{"formula": "tetragonal Y-Fe-Zn compound Y3Fe2Zn", "sg": "P4/mmm", "xc": "r2SCAN meta-GGA", "remark": "doubtful: it relaxed to a cell whose proportions differ from the given one's by over 8%", "volume [Å³/atom]": 21.8}